1. ordered Mg0.5Cd0.5F2 [I4_1md]: r2SCAN volume 13.0 Å³ per atom
2. InSnSb [P3m1], +1.5% uniaxial strain along [0001], other dimensions held: LDA density of states within about 0.2 eV of the Fermi level 0.393 states/eV per atom, mean Fermi velocity 9.014 10⁵ m/s, energy relative to the unstrained cell 1.468 meV/atom, uniaxial stress, positive in tension 0.895 GPa
3. PtAu [P-3m1]: r2SCAN density of states within about 0.2 eV of the Fermi level 0.833 states/eV per atom, mean Fermi velocity 4.942 10⁵ m/s, Drude plasma energy (mean over directions) 6.704 eV, Drude plasma energy (in the basal plane) 6.996 eV, Drude plasma energy (along c) 6.079 eV, resistivity times mean free path, ρλ (mean over directions) 7.777 10⁻¹⁶ Ω m²
4. ordered GaP0.8Sb0.2 [I-4m2]: TPSS (remark: doubtful: it includes the strain energy of another functional's geometry) formation energy -0.31 eV per atom
5. LiGeN [P6_3mc]: PBEsol volume 11.9 Å³ per atom
6. HfNb2 [Cmmm]: PBEsol bulk modulus 146 GPa
7. RbBrF2 [P6_3/mmc], biaxially strained by -2% in the (0001) plane: HSE06 theoretical smallest direct gap 4.526 eV, energy relative to the unstrained cell 1.259 meV/atom, mean in-plane stress, positive in tension -0.370 GPa
8. alpha′-Ag3In [Pm-3m], ε_[111] = -1%, uniaxial: PET-OMAD-S (machine-learned potential) lowest optical phonon at the zone centre (negative if imaginary) 90.77 cm⁻¹
9. InMnP [P4/nmm], lattice fixed to that of MgMnP: r2SCAN mean distance to the nearest neighbour 2.413 Å, mean distance from the In site to its 9 nearest neighbours 2.889 Å
10. ordered AlAs0.8Sb0.2 [R3m]: LDA formation energy -0.42 eV per atom
11. tiemannite (HgSe), biaxially strained by -2% in the (110) plane: SCAN energy relative to the unstrained cell 5.418 meV/atom, mean in-plane stress, positive in tension -1.482 GPa
12. Cd3SSeTe [P3m1]: PET-OMat-S (machine-learned potential) bulk modulus 42 GPa
13. Sc2AlN3 [C2/m]: HSE06 theoretical smallest direct gap 2.421 eV
14. TlInS [Cmcm], biaxially strained by -0.8% in the (001) plane: HSE06 theoretical band gap 0.00 eV
15. Mg2GaBiO6 [R3], (10-10) biaxial strain, ε∥ = -4.5%, ε⊥ = 0: mBEEF energy relative to the unstrained cell 56.59 meV/atom, mean in-plane stress, positive in tension -20.11 GPa
16. InAl3AsSb3 [R3m]: LDA transverse speed of sound in a polycrystal 2.565 km/s, elastic Debye temperature 279.8 K
17. Ac2Lu2Te5S [Cm]: HSE06 volume 32.9 Å³ per atom
18. In2SbTe [P4/mmm]: RPA@r²SCAN formation energy -0.21 eV per atom
19. graphite (C) [P63/mmc], +2.4% shear strain between [11-20] and [0001]: r²SCAN+rVV10 energy relative to the unstrained cell 0.081 meV/atom, shear stress 0.125 GPa
20. Ti2NbRh3 [P4/mmm]: PBEsol (remark: without LO-TO splitting) highest zone-center phonon frequency 287 cm⁻¹
21. Zr6PtSb2 [P-62m], +3.6% biaxial strain in the (11-20) plane: rev-vdW-DF2 volume 22.6 Å³ per atom
22. BSbO4 [F-43m]: WC formation energy -1.22 eV per atom
23. ordered GeS1.5Se0.5 [Pm], biaxially strained by -1% in the (100) plane: B1WC theoretical smallest direct gap 1.095 eV
24. TiB [P2_1/m]: PBEsol+DMFT largest lasting moment of a d shell in the paramagnet 0.092 μB, largest instantaneous moment of a d shell 1.574 μB, mass enhancement of the quasiparticles 1.138
25. CdAlSbSe [R3m], -3.6% biaxial strain in the (0001) plane, other dimensions held: PET-OMat-S (machine-learned potential) energy relative to the unstrained cell 28.07 meV/atom, mean in-plane stress, positive in tension -4.499 GPa
26. Pb3S2Se [Immm]: r2SCAN formation energy -0.68 eV per atom
27. 1T-SnS2, sheared by +1.5% between the [11-20] and [1-100] axes: rev-vdW-DF2 theoretical smallest direct gap 1.499 eV [measured: unstrained SnS2 (CdI2 type (C6), P-3m1): smallest direct gap 2.88 eV (direct transition, optical absorption)]
28. SrPt2Zn3 [P6/mmm]: HSE06 volume 18.7 Å³ per atom
29. orthorhombic SiS2, ε_[100] = -0.5%, uniaxial: DD-RSH-CAM theoretical band gap 5.02 eV
30. Ba3HfZrTiO9 [P3m1]: r2SCAN highest zone-centre vibration of the computed cell 788.9 cm⁻¹
31. Au2HgSiSSe3 [Cm], lattice fixed to that of Ag2HgSiSSe3: PET-MAD-S 1.6 (machine-learned potential) (remark: without LO-TO splitting) highest zone-center phonon frequency 471 cm⁻¹
32. Mg5ZnS2Te4 [P3m1]: LDA theoretical band gap 1.46 eV